First-principles data

According to r2SCAN, Nb2V4N3 (space group C2) has an average nearest-neighbor distance around Nb (CN = 3) of 2.107 Å and an average nearest-neighbor distance around V (CN = 3) of 2.022 Å.